Simulation summary

With r²SCAN, we obtain for LaFe9Ga4C (space group I4/mcm) a total magnetic moment per atom of 1.39 μB per atom.
With r²SCAN, we obtain for rhombohedral CoLu2Ru3 (space group R-3m, #166) a total magnetic moment per atom of 0.14 μB per atom.
Calculations on monoclinic GeSc3Se2 (space group C2/m, #12) with r²SCAN+rVV10 yield a total magnetic moment per atom of 0.00 μB per atom.
Calculations on monoclinic AgAl3As2Te2 (space group C2, #5) with r²SCAN+rVV10 yield a total magnetic moment per atom of 0.00 μB per atom.